Simulation summary

1. sodium trifluoroberyllate in P2_1/c: r²SCAN electronic dielectric constant 1.78
2. NdRu2Ir2B4 in P-4: r2SCAN+rVV10 majority-minus-minority spin polarisation of the current 0.0 %, Fermi velocity (RMS average) 2.89 10⁵ m/s, smallest principal value of the plasma frequency tensor 1.28 eV, ρλ product 24.2 10⁻¹⁶ Ω m², ρ × λ (best axis) 10.2 10⁻¹⁶ Ω m², ρ0λ along the worst transport axis 77.0 10⁻¹⁶ Ω m²
3. LiScMo2O8 in P-3m1: r²SCAN density 3.66 g/cm3, energy above the convex hull of competing phases 50 meV/atom, atomization energy per atom 5.82 eV atom⁻¹ [experiment: LiScMo2O8 (phase not stated): density = 3.5 g/cm³ (single crystal)]
4. YBiO2Te in I4mm: r²SCAN net magnetic moment μ 0.00 μ_B/atom